Calculated properties

rev-vdW-DF2 on r2SCAN+rVV10 geometries predicts that one H2O molecule in SiO$_2$ (amorphous, low density) (remark: not checked against measurements; the glass is a bond-switching model) has a solution energy at the lowest site (from the free gas, negative if bound, median over 5 cells) of -0.46 eV.

r2SCAN ΔSCF gives the mean line of the regular N atoms inside the electrode in a stack of TiN(001)–amorphous Al$_2$O$_3$–TiN(001) junction with O added at an areal density of 5.2 nm⁻² (remark: one small model of the interface; the stack has a lower, rebuilt form) a core-level N 1s binding energy (from the Fermi level, calibrated to one measured line) of 397.29 eV.

ωB97X-D3(BJ) gives gaseous Rh(CH2CHCH2)(SiH3)2(CO) a dipole moment of 2.95 D.

r2SCAN meta-GGA gives a Ga atom (neighbours O at 1.82, 1.92 and 1.92 Å; nearest metal Zn at 3.06 Å; 1.77 Å from the defect) with the most spin in its sphere at an O vacancy (charge +1; the missing O was bonded to 2 Ga and 1 Zn; nearest metals Ga at 1.8 Å, Zn at 2.2 Å, Ga at 2.9 Å, Zn at 2.9 Å and Ga at 3.2 Å) in amorphous Ga-Zn mixed oxide with a molar Ga-to-Zn ratio of 1:1 (remark: not checked against measurements; a learned potential made the glass; this method's Ga and In couplings were 30 to 70% too small in two measured radicals; the isotropic part lacks core polarization; this form is never the stable one in HSE06) an isotropic ⁶⁹Ga hyperfine coupling of 2683 MHz, a principal ⁶⁹Ga hyperfine value (smallest in size) of 2606 MHz, a principal ⁶⁹Ga hyperfine value (middle in size) of 2607 MHz and a principal ⁶⁹Ga hyperfine value (largest in size) of 2835 MHz.

r2SCAN+rVV10 predicts that a Cl atom (bonded to In, and to Zn of the surface) of intact adsorbed InCl3 on bare, unpassivated amorphous InGaZnO$_4$ (coverage 0.86 per nm²) (remark: one small patch, and a learned potential made the glass) has a bond length Cl-In of 2.56 Å, a bond length Cl-Zn (to the surface) of 2.28 Å and a height above the adsorbate-free surface's top heavy atom of 0.5 Å.

rev-vdW-DF2 predicts that CCCHCC(ads) on Ru(10-11) (remark: this method missed its lab check) has a formation energy (against CH4(g) and H2(g)) of 5.31 eV.

LAK on r2SCAN geometries predicts that an O atom (bonded to 2 Ga and 1 Zn; 2.68 Å from the defect) at an O vacancy holding one H (charge +1; as H on metal; the missing O was bonded to 1 In and 2 Ga; nearest metals Ga at 1.9 Å, Ga at 1.9 Å, In at 2.7 Å, Zn at 3.4 Å and In at 3.5 Å) in amorphous In-Ga-Zn oxide (In:Ga:Zn = 1:3:2) (remark: such values missed their lab check; a learned potential made the glass) has a quadrupole coupling C_Q of ¹⁷O of 4.17 MHz.

r2SCAN+rVV10//rev-vdW-DF2 gives adsorbed atomic Br on Si-terminated TaSi$_2$(10-12) (remark: the same calculation in rev-vdW-DF2 missed its lab check on binding energies) a harmonic free energy of adsorption at 10 Pa (200 °C) of -2.28 eV, a harmonic free energy of adsorption at 10 Pa (300 °C) of -2.07 eV and a harmonic free energy of adsorption at 10 Pa (400 °C) of -1.86 eV.

rev-vdW-DF2 predicts that an ordered monolayer of the thiol C7H8S (R-SH → RS* + H*, R = benzyl, H* on a surface anion) on clean (-111) surface of monoclinic HfO$_2$ (4.58 molecules per nm², 2 per cell) (remark: this kind of calculation missed its lab check; such changes were mostly too negative; protons moved, so the layer isn't quite the equation's product) has a change in work function on coating (the step in the vacuum level, with no band bending) of -0.82 eV.

optB88-vdW//rev-vdW-DF2 gives the elementary step Al(CH$_3$)$_3$Br* → Al(CH$_3$)$_3$* + Br* on the Al-terminated (110) surface of γ-TiAl (remark: the same calculation in rev-vdW-DF2 missed its lab check; only an estimate, as no saddle converged) an activation barrier from the adsorbed reactant of 0.37 eV.

DFT-LDA predicts that polar orthorhombic (Pca21) HfO2 with Al on 6.25% of the cation sites and V on 6.25% of the cation sites (stress-free, one quasi-random Hf28Al2V2O64 cell) (remark: not checked against measurements) has a computed band gap (counting any defect levels) of 1.66 eV.

RPBE + harmonic transition-state theory on rescaled r2SCAN geometries and vibrations gives H migration by the interstitial mechanism in Mo3Si [Pm-3n] (no tunneling) (remark: not checked against measurements) a log10 of the diffusivity in m²/s (100 °C) of -9.9, a log10 of the diffusivity in m²/s (400 °C) of -8.4, a log10 of the diffusivity in m²/s (800 °C) of -7.8, an activation energy of diffusion (Arrhenius slope at 400 °C) of 0.24 eV and a log10 of the diffusion prefactor D0 in m²/s (400 °C) of -6.7.

transition-state theory on optB88-vdW//r2SCAN+rVV10 (no better than guessing on published processes) gives the initial uptake of tricarbonyl(trimethylenemethane)ruthenium after the inhibitor butanal (100 Pa; a full layer wherever it stays) on bare TiN(100) vs. a-SiO$_2$, σ(OH) = 4.1 nm⁻² (precursor at 10 Pa) (remark: r2SCAN+rVV10 missed its lab check on sticking probabilities; first steps on ideal surfaces, not a film's selectivity; one patch of a glass that a learned potential made; the limits are for a further step that takes 1 s or no time; the reference surface relaxed to a lower form; the slab has a lower form; this approach missed its lab check on selectivity; uptake on TiN(100) is rough) a lower limit of log10 of the uptake rate on TiN(100) over that on SiO2 (250 °C) of -19.9, a lower limit of log10 of the uptake rate on TiN(100) over that on SiO2 (350 °C) of -18.5, a upper limit of log10 of the uptake rate on TiN(100) over that on SiO2 (250 °C) of -17.6 and a upper limit of log10 of the uptake rate on TiN(100) over that on SiO2 (350 °C) of -12.3.

rev-vdW-DF2 predicts that CHNCH(ads) on Ir(111) has a net Bader charge on the adsorbate of -0.26 e, a work function change on adsorption (one adsorbate per 1.03 nm²) of -0.09 eV and a highest harmonic wavenumber of the adsorbate of 3019 cm-1.

r2SCAN meta-GGA predicts that an O atom (neighbours Zn at 1.93 Å (which has 4 O), Zn at 1.98 Å (3 O), In at 2.18 Å (5 O), In at 2.44 Å (5 O); 2.83 Å from the defect) at an O vacancy holding two H (charge 0; as two H on metals; the missing O was bonded to 2 In and 1 Zn; nearest metals Zn at 1.9 Å, In at 2.0 Å, In at 2.1 Å, In at 3.1 Å and In at 3.4 Å) in amorphous In-Zn oxide (In:Zn = 1:1) (remark: not checked against measurements; a learned potential made the glass; includes a lasting rearrangement of the glass; with the core hole its sign may differ) has an initial-state O 1s binding-energy shift (relative to its element's mean in the defect-free film) of 0.18 eV and an initial-state O 1s binding-energy shift (relative to the same atom without the defect) of 0.33 eV.

r2SCAN meta-GGA predicts that a Zn atom (bonded to 4 O; 3.60 Å from the defect) at an O vacancy (charge 0; the missing O was bonded to 2 Ga and 2 Zn; nearest metals Ga at 1.4 Å, Ga at 1.6 Å, Zn at 2.1 Å, Zn at 2.5 Å and Zn at 3.3 Å) in amorphous In-Ga-Zn oxide (In:Ga:Zn = 1:3:6) (remark: such values missed their lab check; a learned potential made the glass) has a quadrupole coupling C_Q of ⁶⁷Zn of -14.0 MHz and a field-gradient asymmetry η of 0.43.

r2SCAN+rVV10 gives a shorted capacitor of polar (Pca21) Hf0.5Zr0.5O2 (001) between Si-ended MoSi2(001) electrodes (8 cation planes thick, ordered alloy, tetragonal MoSi2 strained to fit the film, abrupt single-domain model, polarization counted from cubic fluorite) (remark: not checked against measurements) an out-of-plane electric field in the film (negative if it opposes the polarization) of 3.9 MV/cm.

RPBE on r2SCAN+rVV10 geometries predicts that an MFM capacitor at V = 0 (film: Pca21 Hf$_{0.5}$Zr$_{0.5}$O$_2$ (111), both electrodes: Ru (0001)) (6 cation planes thick, ordered alloy, hcp Ru strained to fit the film, abrupt single-domain model, polarization counted from cubic fluorite, with 1/2 O removed and 1/2 N added for each outermost cation at its top interface, at the top electrode) (remark: the same calculation in r2SCAN+rVV10 missed its lab check; includes any change in the interface's bonding) has a change in the electron barrier on polarization switching (pointing away from the electrode minus toward it) of 0.03 eV.

scalar-relativistic r2SCAN gives a pair of neutral Ca and Se atoms in vacuum (lowest electronic state found, spin-unrestricted) a net number of unpaired spins (2 Å apart) of 0.00 and a net number of unpaired spins (2.2 Å apart) of 0.00.

PBEsol ΔSCF on r2SCAN+rVV10 geometries predicts that a surface Al atom (bonded to F and 3 N; 1.6 Å below the surface's top heavy atom; one of 6 alike) of AlN(10-10), with one F on each top Al and one H on each top N (remark: its lab check passed, but had no case like this) has a core-level Al 2p3/2 binding-energy shift (relative to the substrate's own line) of 0.27 eV.

HSE06 hybrid DFT gives a nearest-neighbor As$_{Si}$–Va$_{Si}$ pair in Si (charge 0, spin 1/2, about Cs symmetry, nucleus: Si with 4 Si at 2.36 Å, 5.91 Å from the atom with the most spin) a net spin on the atom (in its Voronoi cell) of 0.015 electrons, a net s spin on the atom (in its PAW sphere) of 0.001 electrons, a net p spin on the atom (in its PAW sphere) of 0.005 electrons and a net d spin on the atom (in its PAW sphere) of 0.001 electrons.

r2SCAN+rVV10 predicts that the reaction Si-H + H2S → Si-SH + H2 of one molecule with one Si-H bond in Si$_{44}$N$_{62}$H$_{26}$ supercell representing amorphous SiN:H with 20 at% H (at one 1.47 Å bond picked for a low transition state, with the attacked Si bonded to 1 H and 3 N, and the leaving H to 1 Si, with the molecule beside it, before it reacts) (remark: the glass is a bond-switching model) has a Bader charge of the attacked Si of 2.96 e, a Bader charge of the leaving H of -0.66 e, a Bader charge of the molecule's S of -0.06 e and a Bader charge of the transferred H of 0.00 e.

HSE06 on r2SCAN+rVV10 geometries gives a slab model of the monoclinic Hf$_{0.5}$Zr$_{0.5}$O$_2$ (100) surface (P21/c, free-standing, 6 cation layers) (Hf and Zr in alternate planes, with 1 NH3 taken up on each face per 27 Å² cell) (remark: not checked against measurements; sensitive to the arrangement of H) a magnitude of the difference between its faces' vacuum levels of 0.00 eV and a change in ionisation energy from the bare film (from the bulk band edge, mean of both faces) of -2.04 eV.

ωB97M-V//ωB97X-D3(BJ) gives the gas-phase dissociation MeCHO⁺ → HCO + CH3⁺ (parent molecule: acetaldehyde) (remark: not checked against measurements) a dissociation energy at 0 K of 3.26 eV.